DFT results

Calculations on klockmannite cupric selenide (P6₃/mmc, no. 194) (+2% uniaxial strain along [0001], other dimensions held) with PET-OMAD-S (machine-learned potential) yield a strain energy per atom of 3.126 meV atom⁻¹ and a longitudinal stress in uniaxial tension (+) or compression (−) of 2.532 GPa.
With DFT-PBE, we obtain for Ge3Si5C4 (Pm) (-1.2% biaxial strain in the (100) plane) (remark: doubtful) a strain energy per atom of 2.312 meV atom⁻¹.
Calculations on NbMoN2 (P-3m1) (-4.5% uniaxial strain along [0001], other dimensions held) with DFT (r2SCAN) (remark: doubtful) yield a strain energy per atom of 57.51 meV atom⁻¹.
With DFT (r2SCAN), we obtain for tantalum monophosphide (I4₁md, no. 109) (-2.4% uniaxial strain along [100]) a strain energy per atom of 8.033 meV atom⁻¹ and a longitudinal stress in uniaxial tension (+) or compression (−) of -6.821 GPa.
With GFN1-xTB (tight binding), we obtain for SSeW (R3m, no. 160) (+0.75% biaxial strain in the (0001) plane) a strain energy per atom of 1.374 meV atom⁻¹ and a direction-averaged in-plane stress σip (positive for tension) of 1.641 GPa.
Calculations on diantimony trisulfide (C2/m, no. 12) (-3% uniaxial strain along [100]) with PBE+D3(BJ) yield a strain energy per atom of 2.308 meV atom⁻¹ and a longitudinal stress in uniaxial tension (+) or compression (−) of -1.068 GPa.
With DFT-PBE, we obtain for elpasolite caesium lithium yttrium chloride (Fm-3m, no. 225) (+0.5% biaxial strain in the (110) plane) a strain energy per atom of 0.123 meV atom⁻¹ and a direction-averaged in-plane stress σip (positive for tension) of 0.182 GPa.
Calculations on zinc telluride (-1.5% uniaxial strain along [110]) with Stillinger-Weber (force field) yield a strain energy per atom of 1.087 meV atom⁻¹ and a longitudinal stress in uniaxial tension (+) or compression (−) of -0.846 GPa.